DFT results

At the rSCAN level, PbLi$_2$Si (No. 216) shows an atomic volume of 20.6 Å3/atom. According to r²SCAN, Al$_8$P$_5$Bi$_3$ (No. 38) has an atomic volume of 24.3 Å3/atom. At the SevenNet-l3i5 (machine-learned potential) level, Y$_4$In$_3$BN$_8$ (No. 156) (P = 10 GPa) shows an atomic volume of 15.1 Å3/atom. At the PET-OMat-S (machine-learned potential) level, Al$_6$Pt$_5$ (No. 71) shows an atomic volume of 15.4 Å3/atom.